When GeCSi2O8 in P3, no. 143 is calculated with PBE (remark: doubtful: the cell and its end members may not have kept one structure), the mixing energy relative to GeSiO4 and CSiO4 in the P321 structure is -64.72 meV atom⁻¹.